Calculated properties

cesium strontium bromide (R-3), neutral Br vacancy defect (VBr), 30-atom cell
functional: PBEsol
net spin moment of the cell: 1 μB
largest spin moment on one atom: 0.040 μB

(010)-oriented zinc metastannate surface (Pnc2), 15.6 Å film
functional: mBEEF
remark: doubtful: it includes the strain energy of another functional's geometry
surface energy: 1.18 J/m²